Computed values

KNiPu2S4 (Cmcm) by DFT (r2SCAN) → density of states at the Fermi level 0.34 per eV per atom
Sc6AsP2Se3 (C2/m) by DFT (r2SCAN) → density of states at the Fermi level 0.38 per eV per atom
MoRu5Ga4 (P4/mmm) by DFT (r2SCAN) → density of states at the Fermi level 0.78 per eV per atom
Mg3Ni2Pd (P4/mmm) by DFT (r2SCAN) → density of states at the Fermi level 0.31 per eV per atom
ZrVSe4 (C2/m) by r²SCAN+rVV10 → density of states at the Fermi level 0.26 per eV per atom
Sc3Pt5 (Cmmm) by DFT (r2SCAN) → density of states at the Fermi level 0.45 per eV per atom
YTiP (P4/nmm) by DFT (r2SCAN) → density of states at the Fermi level 0.52 per eV per atom
TiNb3Ga2C2 (P3m1) by DFT (r2SCAN) → density of states at the Fermi level 0.36 per eV per atom